Calculated properties

At the PBEsol level, AgHg2LuSe2S2 (space group Cm) shows a heat of formation of -0.6 eV atom⁻¹.
At the r2SCAN level, MgAuZn2Se4 (space group I-42m) (+2.4% (001) biaxial strain) shows an a of 5.765 Å, a c-axis lattice parameter of 11.85 Å, a density ρ of 5.631 g/cm3, an average nearest-neighbor distance of 2.492 Å, a d_min(Zn–first shell) of 2.462 Å and a maximum first-shell Zn–neighbour separation r_max of 2.462 Å.